Calculated properties

We ran GGA-PBEsol on the Sn2Ge3C (100) surface (space group Imm2) (9.7 Å thick layer) and found that its specific surface energy is 0.58 J/m^2.